DFT results

* monoclinic H6MnO6Ra2 [P2_1/c, no. 14]: HSE06 computed smallest valence-to-conduction band separation at the same k-point 3.62 eV, computed band gap with SOC 3.62 eV
* monoclinic InGaAl2O6 (indium gallium aluminum oxide) [C2/c, no. 15]: HSE06 computed smallest valence-to-conduction band separation at the same k-point 3.54 eV, computed band gap with SOC 3.55 eV
* orthorhombic Fr2P2S6 [Immm, no. 71]: HSE06 computed smallest valence-to-conduction band separation at the same k-point 3.01 eV, computed band gap with SOC 2.98 eV, computed minimum direct band gap with spin-orbit coupling 3.01 eV
* triclinic ClEuMoO4 [P-1, no. 2]: HSE06 computed smallest valence-to-conduction band separation at the same k-point 2.11 eV